Calculated properties

crystal & symmetry & system & method & remark & result \\
\hline
4H-SiC & - & substitutional calcium impurity at the carbon site, 4H, h-site C, charge +3, 1 unpaired electron, Ca off-site, no free-carrier scattering, 1×10²⁰ cm⁻³, direction-averaged & PBEsol (partly with r2SCAN force constants) + T-matrix and Boltzmann transport & the same calculation in r2SCAN missed its lab check on dopants that give free carriers; the defect's scattering is probably a little low; leaves out scattering by the defect's spin or reorientation; may not be converged in the phonon mesh; rough, as its electronic state depends on the k-points & 300 K lattice thermal conductivity with phonon MFPs boundary-limited to 20 nm 20.6 W/m-K; 300 K lattice thermal conductivity with phonon MFPs boundary-limited to 100 nm 38.3 W/m-K; 300 K lattice thermal conductivity with phonon MFPs boundary-limited to 1000 nm 60.3 W/m-K \\
monoclinic HfO$_2$ & - & substitutional cobalt impurity at the hafnium site, charge state -2, 3 unpaired electrons, without free-carrier scattering, N$_d$ = 1e20 cm⁻³, lattice axes ordered a < b < c & HSE06 (partly with r2SCAN force constants) + T-matrix and Boltzmann transport & the same calculation in r2SCAN missed its lab check on dopants that give free carriers; the defect's scattering is probably a little low; leaves out scattering by the defect's spin or reorientation; the host's anharmonic force constants fit less well than usual & a-axis phonon thermal conductivity at 300 K 11.5 W/m-K; lattice contribution to the thermal conductivity along [010] at 300 K 12.3 W/m-K; lattice thermal conductivity perpendicular to the ab plane at 300 K 10.0 W/m-K \\
wurtzite InN & P63mc & Ta on In's site, charge +2, no free-carrier scattering, 1e20 defects/cm³, averaged over directions & PBEsol (partly with r2SCAN force constants) + T-matrix and Boltzmann transport & the same calculation in r2SCAN missed its lab check on dopants that give free carriers; the defect's scattering is probably a little low; from a small supercell, whose images affect the defect strongly; the host's gap nearly or wholly closes in this functional & 300 K lattice thermal conductivity with phonon MFPs boundary-limited to 20 nm 10.0 W/m-K; 300 K lattice thermal conductivity with phonon MFPs boundary-limited to 100 nm 23.3 W/m-K; 300 K lattice thermal conductivity with phonon MFPs boundary-limited to 1000 nm 44.5 W/m-K \\